Simulation summary

calcium tungsten boride (CaW₂B₆) (space group Immm), V_B× defect (3-fold site), 27-atom cell by HISS => density of states within about 0.4 eV of the Fermi level 0.241 states/eV per atom
Cu₂Sn₃ intermetallic, (0001) surface slab, about 13 Å thick, with Sb for the outermost Sn by r2SCAN => density of states within about 0.2 eV of the Fermi level 0.383 states/eV per atom